Computed values

- pentatungsten trisilicide (space group I4/mcm), off-center O on the W site, W on Wyckoff site 16k: r²SCAN ΔV_rel, 192-site supercell 1.4 Å³, minimum interatomic distance between the defect atom and Si 1.64 angstrom, off-center displacement of the O defect atom 1.10 angstrom, Q_Bader(O), defect atom -1.46 e
- reaction of liquid water with Si(GeH₃)₂(OH)-H (a cluster model of SiGe) that breaks the Si-H bond, associative mechanism, in pure water, 3 extra water molecules treated explicitly: ωB97M-V/C-PCM//B3LYP-D4 (remark: this method missed its lab check) Gibbs free energy of association of the separated reactants into the reactant complex at 25 °C 17.7 kJ mol⁻¹, free energy of the adduct intermediate relative to the isolated reactants at 25 °C 96.1 kJ mol⁻¹, ΔG_TS2 (Si-H breaking + H transfer, T = 25 °C, relative to the free reactants) 108.9 kJ mol⁻¹, ΔG of the product complex vs. separated reactants (25 °C) -63.9 kJ mol⁻¹